First-principles data

HSE gives AlBN2 (R3m, rhombohedral) a theoretical band gap of 4.55 eV.
SevenNet-0 (machine-learned potential) gives HfPdGa2 (P4/mmm) an elastic constant C44 of 46.58 GPa, a Poisson's ratio (Hill average) of 0.374, a longitudinal speed of sound in a polycrystal of 4.014 km/s, a transverse speed of sound in a polycrystal of 1.799 km/s and an elastic Debye temperature of 236.0 K.